Computed values

Mg2MnIrO6 in R3, no. 146 | r²SCAN+U | net spin moment 0.20 μB per atom